DFT results

With r²SCAN, we obtain for the RbBS2(11-20) surface (space group R-3c, #167) (film thickness 7.9 Å) a CBM depth below vacuum of 1.06 eV.
With r²SCAN, we obtain for a (11-20) film of Ga4AlN2P3 (about 7 Å thick (on the ordered crystal's own axes)) a CBM depth below vacuum of 4.16 eV.
With GGA-PBEsol, we obtain for the Al3PAs2(10-10) surface (space group P6_3mc, #186) (film thickness 10.3 Å) a CBM depth below vacuum of 3.99 eV.
Calculations on the SnGe2(100) surface (space group I-4m2, #119) (slab thickness 4.2 Å, H-passivated) with HSE yield a CBM depth below vacuum of 3.38 eV.
Calculations on the MgSnO2(100) surface (space group Ama2, #40) (film thickness 14.5 Å) with optB86b-vdW yield a CBM depth below vacuum of 2.62 eV.
With GGA-PBEsol, we obtain for the (10-11) face of Gadox (gadolinium oxysulfide) (film thickness 8.9 Å) a CBM depth below vacuum of 1.65 eV.
With PBEsol+D3(BJ), we obtain for a (010)-oriented film of HCdOF (about 11 Å thick, orientation given in the ordered crystal's axes, with chlorine in place of the outermost fluorine) a CBM depth below vacuum of 5.26 eV.
With DFT-LDA, we obtain for the (11-20) surface of Pb2STe (space group R3m) (6.4 Å film) a CBM depth below vacuum of 3.93 eV.